Simulation summary

At the HSE06 ΔSCF on r2SCAN+rVV10 geometries level, a B atom (in B2H5; bonded to 4 H and B) of the adsorbed product of the step Si-H* + B2H6 → Si-B2H5* + H2 on H-covered Si(100)-p(2×1) with all dimers doubly occupied (one H per dimer Si) (surface concentration Γ = 0.85 nm⁻²) (remark: its lab check passed, but had no case like this; the product may have lower forms; less sure, as electrons probably drifted into a level that the hole pulls down) shows a core-level B 1s binding energy (from the vacuum level of the adsorbate-free surface, calibrated to one measured line) of 194.69 eV.

According to r2SCAN with spin–orbit coupling + Boltzmann transport with a constant relaxation time, Re3P4 in C2/m (r2SCAN structure, axes b < c < a) (remark: the same calculation in r2SCAN missed its lab check on Hall coefficients for a constant mean free path; the mean Hall coefficient's sign depends on the scattering that is assumed; so anisotropic that a polycrystal's value can lie far from the mean) has an ordinary weak-field Hall coefficient at 295 K (negative if electron-like) (averaged over directions) of 1.11 ×10⁻¹⁰ m³/C.